Computed values

With HSE06 on r2SCAN+rVV10 geometries, we obtain for orthorhombic antipolar Hf₀.₅Zr₀.₅O₂ (space group No. 61, Pbca) containing lanthanum on 6.25% of its cation sites and charge-balancing oxygen vacancies on 1.56% of its O sites (polar-phase (111) in-plane lattice, ε∥ = +1%, this phase in its lowest-energy epitaxial orientation, single quasirandom Hf₁₅Zr₁₅La₂O₆₃ supercell) (remark: not checked against measurements) a highest occupied state relative to that of the polar Pca2_1 film (anion alignment) of -0.06 eV and a CBO with respect to the polar Pca21 film, aligned at the anions of 0.16 eV.
Calculations on the gas-phase dissociation Cu(OMe)2 → Cu(OMe) + OCH3 with PBE0-D3(BJ)//ωB97X-D3(BJ) (remark: not checked against measurements; the double hybrid and the other functionals disagree) yield a 0 K bond dissociation energy of 2.61 eV.